a cubic AlNiCoNb(110) slab (space group F4̄3m) (thickness t = 10.4 Å) was studied in hybrid DFT (HSE06) (remark: doubtful: it includes the strain energy of another functional's geometry), where its γ_surf equals 2.26 J/m².
Cd on the Ti site in C54 titanium disilicide (space group Fddd) (on 1 of 12 sublattice sites) was studied in hybrid DFT (HSE06), where its mean density of states in a window of roughly ±0.4 eV centred on EF equals 0.277 states/eV per atom.
Hf3Zr2Nb2N7 (space group R3m) was studied in DFT (r2SCAN), where its lattice parameter a equals 3.190 angstrom and its unit-cell edge length c equals 54.77 angstrom.
Within PET-OMat-S (machine-learned potential), monoclinic Ni₃Cu₂Ag₄ (space group Cm) is found to have a transverse acoustic velocity vT in polycrystalline form of 1.828 km/s and a Debye temperature derived from elastic moduli of 254.5 K.
an orthorhombic Pt₂Y₇Se₂(010) slab (space group Imm2) (thickness t = 7.5 Å) was studied in DFT-PBEsol, where its theoretical bandgap energy equals 0.00 eV.
K2MnH6 (space group Fm-3m) was studied in DFT (LDA), where its max. atomic spin moment ms equals 2.999 μ_B.
Te on the I site in rhombohedral FrIBrCl (space group R3m) (on 1 of 8 sublattice sites) was studied in PBE0 (remark: doubtful), where its theoretical maximum bandgap in the neighbourhood of the Fermi energy equals 1.766 eV and its theoretical energy separation between the highest filled and lowest empty states equals 1.766 eV.
A (010)-oriented film of In₂ZnPdPt₂Hf₃ (~13 Å slab cut parallel to {10-10} of the hexagonal parent structure, with Cd occupying the outermost In sites) was studied in DFT-PBEsol, where its average nearest-neighbor distance equals 2.651 angstrom, its thickness excluding van der Waals radii equals 10.82 angstrom and its nearest-neighbour separation between a substitutional atom and the host film equals 2.722 angstrom.
Within DFT-PBEsol, a hexagonal Al₂Rh(101̄0) slab (space group P6̄2m) (thickness t = 18.4 Å) is found to have a mean density of states in a window of roughly ±0.2 eV centred on EF of 0.382 states/eV per atom.
tetragonal LaMg₃Ca₂ (space group P4/mmm) was studied in r2SCAN+D3(BJ), where its mean density of states in a window of roughly ±0.4 eV centred on EF equals 0.879 states/eV per atom.
Within r2SCAN+SOC, Sn on the Bi site in triclinic BiPd₂O₄ (space group P1̄) (on 1 of 4 sublattice sites) is found to have a mean density of states in a window of roughly ±0.4 eV centred on EF of 0.200 states/eV per atom.
Within DFT-PBEsol, a neutral Ba vacancy (20-fold site) in monoclinic In₇Au₂Ba₃ (space group C2/m) (36-atom host supercell) is found to have a mean density of states in a window of roughly ±0.4 eV centred on EF of 0.499 states/eV per atom.